DFT results

## Al for Si in plane 5 (site 1, with 1 Ge and 3 Si as neighbours) at a contact of amorphous Ti0.33(Si,Ge)0.67 on Si0.5Ge0.5, sample 4
DFT-r2SCAN results
volume increase due to the dopant: 3.31 Å3
residual energy (dopant removed): 0.00037 eV
absolute residual ΔV after dopant removal: 0.17 Å3

## Σ3(111) CSL boundary in Mo hosting sulfur in interstitial void no. 1
LDA (Quantum ESPRESSO, on a learned potential's structure, mesh ang: 32) results
E_seg per defect: -2.00 eV
specific grain-boundary energy: 0.12 J m-2

## O2 on pristine Os(0001)
PET-MAD (a learned potential) results
dissociation barrier of O2: 0.00 eV
E_ads(O2, dissociative): -6.87 eV

## oxygen on Ir(111), after 30 L of O2 at 400 K
kinetic Monte Carlo on the mean of r2SCAN and BEEF-vdW results
O coverage: 0.50 ML

## a Σ13(510) grain boundary in W with F in hole 1
r2SCAN (CP2K, on a learned potential's structure, mesh ang: 28, transmission mesh ang: 130) results
specific resistance: 1.358 fΩ m²

## lithium diffusion via the O–Si⁴⁺–O path around site 28 (∠Si–O–Si = 153° and 134°) in Si(001)/SiO2 interface model B with a net charge of +1
DFT-HSE06 results
diffusion barrier: 0.62 eV

## As substituting for Ge in the film of an amorphous Ti0.50(Si,Ge)0.50 contact on Si0.5Ge0.5 (site 3, 1 Ti and 3 Ge neighbors, sample 11)
r2SCAN (VASP, unrelaxed, k points: 4) results
energy change on segregation from the bulk: -1.11 eV
ΔΦBn: -0.120 eV

## second variant of the Mo Σ17(530) GB with one vacancy at the open site and one at the tight site
PET-MAD (a learned potential, grain ang: 15, relaxed ang: 10) results
E_seg per defect: -1.51 eV
specific grain-boundary energy: 3.19 J m-2
grain boundary expansion: 0.556 Å